crystal & space group & case & theory & remark & result \\
\hline
CrHfCN & #156 & - & PBEsol+DMFT & - & largest screened d-shell local moment in the paramagnetic phase 2.590 Bohr magnetons; largest instantaneous d-electron local moment 2.955 Bohr magnetons \\
Sr$_{2}$ZnNAs & #11 & - & N12-SX & - & calculated direct band gap 1.538 eV \\
Lu$_{4}$SO$_{7}$ & #8 & - & PBEsol & doubtful & hole effective mass m$_{h}$* harmonically averaged over directions 2.356 m₀ \\
Sb$_{6}$STe$_{8}$ & - & neutral tellurium vacancy (site 2 of 3) in a sheet, 30 atoms/cell & HSE06 & doubtful & electron affinity χ 4.29 eV \\
Ca$_{2}$Au$_{6}$Sb(10$\bar{1}$0) surface & #164 & film 16.5 angstroms in thickness & r2SCAN+rVV10 & - & DOS near E$_{F}$ (about ±0.2 eV) 0.331 states/eV per atom \\
MoPd$_{3}$(11$\bar{2}$0) surface & #166 & film 5.5 angstroms in thickness & r2SCAN & - & workfunction 4.64 eV \\
TiPtNi$_{3}$Al$_{5}$ & #1 & neutral nickel vacancy (next to 8 Al, 2 Ni and 2 Pt), 30 atoms/cell & HSE06 & - & DOS near E$_{F}$ (about ±0.4 eV) 0.336 states/eV per atom \\
Sc4AsSbBi2 & P2/m & P substituting for Bi (site 1 of 2), 1 in 8 & HSE06 & - & DOS near E$_{F}$ (about ±0.4 eV) 0.137 states/eV per atom \\
V2Mo2Al3 & R-3m & neutral Mo-on-Al antisite (14-fold site), 28-atom cell & HSE06 & - & DOS near E$_{F}$ (about ±0.4 eV) 0.506 states/eV per atom \\
GaAl$_{7}$As$_{8}$ & #38 & silicon substituting for aluminum (site 4 of 4), 1 in every 21 substituted & HSE06 & doubtful & substitution energy E$_{sub}$ 2.35 eV \\
VCr$_{2}$(001) surface & #139 & film 4.3 angstroms in thickness & LDA & doubtful & workfunction 4.16 eV \\
TaMoN & P4/nmm & - & MS-B86bl & - & DOS near E$_{F}$ (about ±0.2 eV) 0.262 states/eV per atom \\
Fe$_{5}$Co$_{3}$PtNi & #99 & - & PET-OMat-S (machine-learned potential) & - & elastic stiffness constant C$_{44}$ 111.8 GPa; isotropic Poisson ratio (VRH) 0.328; longitudinal acoustic velocity (polycrystalline average) 5.221 km/s; shear sound speed (polycrystalline) 2.642 km/s; Debye temperature (elastic) 385.4 K \\
YInSeS$_{2}$ & #8 & - & B1WC & - & calculated E$_{gap}$ 1.25 eV \\
Ti$_{5}$Mo$_{5}$Ge$_{3}$Si$_{3}$ & #8 & - & PBEsol+DMFT & - & largest screened d-shell local moment in the paramagnetic phase 0.106 Bohr magnetons; largest instantaneous d-electron local moment 1.763 Bohr magnetons \\
Ti$_{2}$Au & #139 & - & PBEsol & - & Debye temperature (elastic) 310.0 K \\